Computed values

Task: estimate the r2SCAN meta-GGA result for the (100) surface of tetragonal ScMnRuSi<sub>2</sub> (I-4m2, no. 119) (slab thickness = 3.9 Å).
Answer: density of states within about 0.2 eV of the Fermi level 0.541 states/eV per atom, spin polarisation near the Fermi level 41.27 % and largest spin moment on one atom 3.908 μB

Q: What does DFT (PBEsol) give for hexagonal NbMoRuC (P-6m2, no. 187)?
A: The density of states within about 0.2 eV of the Fermi level is 0.590 states/eV per atom, the shear modulus (Hill average) is 120.0 GPa, the Young's modulus (Hill average) is 314.7 GPa, the elastic constant C11 is 466.5 GPa, the elastic constant C12 is 162.9 GPa and the elastic constant C13 is 186.3 GPa.

Task: estimate the r2SCAN+SOC result for the (110) surface of tetragonal WIr<sub>2</sub>In (P4/mmm, no. 123) (slab thickness = 16.1 Å).
Answer: density of states within about 0.2 eV of the Fermi level 0.483 states/eV per atom

Task: estimate the r2SCAN meta-GGA result for a (10-10) slab of MgLaAu2Zn2 (P-3m1, No. 164) (3.9 Å thick film).
Answer: density of states within about 0.2 eV of the Fermi level 0.531 states/eV per atom

Q: What does SOGGA give for the (110) surface of tetragonal ZrRh<sub>5</sub>In<sub>4</sub> (P4/mmm, no. 123) (slab thickness = 9.2 Å)?
A: The density of states within about 0.2 eV of the Fermi level is 0.462 states/eV per atom.

Task: estimate the r2SCAN+SOC result for the (010) surface of PdAuBi4 (P21/c) (13.6 Å film).
Answer: density of states within about 0.2 eV of the Fermi level 0.436 states/eV per atom

Task: estimate the r2SCAN meta-GGA result for the (11-20) surface of Hf4C3 (R-3m) (8.2 Å film).
Answer: density of states within about 0.2 eV of the Fermi level 0.416 states/eV per atom

Task: estimate the DFT (PBEsol) result for the (11-20) surface of rhombohedral La<sub>2</sub>SbSe (R-3m, no. 166) (slab thickness = 4.4 Å) (remark: doubtful).
Answer: density of states within about 0.2 eV of the Fermi level 0.706 states/eV per atom